Simulation summary

WMoTe4 [Pmmn], -0.75% [001] uniaxial strain
functional: PBE
remark: doubtful
hole effective mass (harmonic mean over directions): 0.642 m0

Sr2HfTiO6 [Amm2], (001) plane strained biaxially by -0.8%
functional: PBEsol
remark: doubtful
hole effective mass (harmonic mean over directions): 1.317 m0

NaCl-type silver chloride, (111) plane strained biaxially by +2.4%
functional: PBE
remark: doubtful
hole effective mass (harmonic mean over directions): 0.724 m0

Sb2STe2, 2D form
functional: PBEsol
hole effective mass (harmonic mean over directions): 0.317 m0

Zn2SSe [P3m1]
functional: AM05
hole effective mass (harmonic mean over directions): 0.367 m0

α-lithium oxide
functional: PBE
hole effective mass (harmonic mean over directions): 1.372 m0

YIn2Al2N5 [Cm]
functional: PBE
hole effective mass (harmonic mean over directions): 1.564 m0

Rb3K3Au2O2 [P-4m2]
functional: PBE
remark: doubtful: the gap is so narrow that the bands may be inverted
hole effective mass (harmonic mean over directions): 1.069 m0

Ga5AlP6 [C222], ε_biax = +2.4% in the (001) plane, all other strains zero
functional: PBEsol
hole effective mass (harmonic mean over directions): 0.220 m0
energy difference ΔE with respect to the unstrained lattice: 13.36 meV per atom
mean biaxial stress (tension positive): 4.196 GPa

Pb3HfTi2O9 [Pm]
functional: r²SCAN
remark: doubtful
hole effective mass (harmonic mean over directions): 0.527 m0

PbZn4S5 [I-4m2]
functional: PBE
remark: doubtful
hole effective mass (harmonic mean over directions): 0.400 m0

RbAgS [P4/nmm]
functional: RPBE
remark: doubtful
hole effective mass (harmonic mean over directions): 1.077 m0